Calculated properties

When interfacial Zr in the Mo(110)/two-layer graphene coincidence supercell (one solute in every 1.12 nm², 16:22 surface cells coincident, 6.2° twist, graphene lattice strained by -0.1% and -2.6%) is calculated with r2SCAN+rVV10 (remark: not checked against measurements; an idealized interface, with no sites tried inside the graphene), the free-surface segregation energy from a substitutional site in bulk Mo (negative if bound) (solute on the graphene fracture surface) is 4.27 eV.
When the Ag_Zn–V_S center in zinc-blende ZnS in F-43m (lowest formation energy configuration for each q) is calculated with r2SCAN meta-GGA (remark: not checked against measurements), the E(-1/+1) - E_VBM is 1.03 eV, the ∂(ε(+1/-1) − E_VBM)/∂P is -141 meV/GPa and the shift per unit pressure of the (+1/-1) trap depth measured from the conduction band edge, EC − ET is 199 meV/GPa.
When a Ge atom (in Cl3Ge; bonded to 3 Cl, and to O of the surface) of reacted GeCl4 (split into Cl3Ge (on O and Zr) and Cl (on Zr)) on clean (-111) face of ZrO2 in the monoclinic phase (areal coverage of 0.75 per square nanometer) is calculated with r2SCAN+rVV10 (remark: other products may be lower), the d_min(Ge–Cl) is 2.10 Å, the maximum bond distance r_max(Ge–Cl) is 2.18 Å, the Ge–O(surf) bond length is 1.72 Å and the height z (z = 0 at the top heavy atom of the adsorbate-free surface) is 1.7 Å.
We ran r2SCAN meta-GGA on an In atom (bonded to 6 O; 3.52 Å from the defect) at an O vacancy (charge 0; the missing O was bonded to 2 In and 1 Zn; nearest metals Zn at 1.2 Å, In at 1.9 Å, In at 2.1 Å, Zn at 3.2 Å and Zn at 3.4 Å) in amorphous In-Zn oxide (In:Zn = 1:3) (remark: not checked against measurements; a learned potential made the glass; with the core hole its sign may differ) and found that its In 1s XPS binding energy shift (initial-state approximation) referenced to the mean of all In sites in the defect-free film is 0.28 eV and its In 1s binding energy shift without final-state effects, relative to the same atom in the absence of the defect is 0.14 eV.
We ran ωB97X-D3(BJ) (ωB97X-V for some structures) on the gas-phase ligand exchange Ru(Me-amd)2(CO)2 + AlH3 → RuH(Me-amd)(CO)2 + AlH2(Me-amd) (Me-amd: N,N'-dimethylacetamidinate) and found that its ΔrS(298 K, 1 bar) is 34.2 J/(mol K).
When Cu_Y in C-type yttrium sesquioxide (charge +1, spin 1/2, on the Y site with 6 O at a mean 2.28 Å, about C1 symmetry, nucleus: O with 3 Y at 2.27 to 2.37 Å, with the most spin) is calculated with DD-PBE0 on HSE06 geometries, the ¹⁷O isotropic hyperfine coupling constant is -44.9 MHz, the uniaxial hyperfine constant b of the oxygen-17 nucleus (A∥ = a + 2b) is -126 MHz, the eQV_zz/h at the ¹⁷O nucleus is -15.1 MHz and the Voronoi spin population of the atom is 0.858 electrons.
When Pt_Ga in IGZO in R3m (1×10²⁰ cm⁻³ of off-center platinum in the -1 charge state, ordered host model, no scattering by free electrons or holes, within the RTA at 300 K) is calculated with HSE06 (partly with r2SCAN force constants) + T-matrix and Boltzmann transport (remark: the same calculation in r2SCAN missed its lab check on dopants that give free carriers; the defect's scattering is probably a little low; the real, disordered material conducts heat much less well), the cut-off frequency below which phonon modes account for 50% of the lattice heat conduction is 1.3 THz and the mean free path below which phonons carry 50% of the heat is 220 nm.
We ran r2SCAN on HSE06 geometries on the B_Ga–In_Ga center in wurtzite gallium mononitride in P63mc (charge +1, spin 1/2, about C1 symmetry, nucleus: Ga with 4 N at 1.93 to 1.95 Å, 1.93 Å from the atom with the most spin, the higher in isotropic coupling's size of 2 such) and found that its nuclear quadrupole coupling constant (NQCC) of gallium-69 is 12.5 MHz and its Voronoi spin population of the atom is -0.006 electrons.
We ran r2SCAN meta-GGA on cation-codoped polar orthorhombic ZrO2 containing Sr (6.25% of cation sites) and W (6.25% of cation sites) (all stresses relaxed to zero, one SQS model Zr28Sr2W2O64, homogeneous (not domain-wall) switching with polar and spacer layers swapped) (remark: not checked against measurements) and found that its switching barrier Eb is 15.6 meV per formula unit, its E_reversed − E_initial (dopants fixed in place) is -6.2 meV per formula unit and its ferroelectric polarization Ps along c, half of the total reversal 2P_s is 48.8 μC/cm2.
We ran r2SCAN on r2SCAN+rVV10 geometries on a surface Ti atom (bonded to 5 O, and to O of the adsorbate; 0.6 Å below the adsorbate-free surface's top heavy atom) beside intact adsorbed AlMe2(OiPr) on bare (101) surface of anatase TiO2 (areal coverage of 0.86 per square nanometer) (remark: less sure, as electrons probably drifted into a level that the hole pulls down) and found that its Bader charge on Ti in the core-hole state, including the charge of the hole is 2.09 e.
When a Ga atom (bonded to 5 O; 3.78 Å from the defect) at an O vacancy holding one H (charge +1; as H on metal; the missing O was bonded to 2 In and 2 Ga; nearest metals Ga at 1.6 Å, In at 2.2 Å, In at 2.3 Å, Ga at 2.6 Å and Ga at 3.6 Å) in amorphous In-Ga-O with In:Ga = 1:1 is calculated with LAK on r2SCAN geometries (remark: such values missed their lab check; a learned potential made the glass), the ⁷¹Ga NMR quadrupolar coupling parameter C_Q is -15.9 MHz.
When an O atom (bonded to 1 H at 0.98 Å and 2 Al at 1.80 to 1.86 Å; bonded to the added H; 3.1 Å into the amorphous Al2O3 from the interface) at an O vacancy with added H (charge +3; 3.7 Å into the amorphous Al2O3 from the interface) in a stack of a-Al2O3-coated a-InGaZn4O7 is calculated with r2SCAN ΔSCF on HSE06 geometries (remark: atoms' shifts narrowly missed their lab check; one small model of the interface; includes a wider rearrangement of the stack; atoms move off their sites; the passivant doesn't stay bonded at the defect; a lower structure may be missing), the O 1s CLS vs. mean BE inside defect-free a-Al2O3 is 2.72 eV.